DFT results

formula & space group & theory & result & observed \\
\hline
triclinic CsCa(N$_{3}$)$_{3}$·H$_{2}$O & P$\bar{1}$, triclinic & r2SCAN & number of electrons in occupied 5p states per Cs atom 6.0; centroid of the occupied Cs 5p PDOS (E$_{VBM}$ = 0) -6.89 eV; number of electrons in occupied 2p states per O atom 5.1; centroid of the occupied O 2p PDOS (E$_{VBM}$ = 0) -4.44 eV; number of electrons in occupied 2p states per N atom 3.3; centroid of the occupied N 2p PDOS (E$_{VBM}$ = 0) -4.07 eV & - \\
orthorhombic GdSI & Pmmn, orthorhombic & r2SCAN+rVV10 & G-modulus 13.7 GPa; E 33.6 GPa; Poisson's ratio 0.23; D$_{calc}$ 5.02 g/cm^3; modulus of hydrostatic compression 14.5 GPa; universal anisotropy index A^U 3.0 & GdSI (hexagonal, P-6): density = 4.98 g/cm³ (X-ray density) \\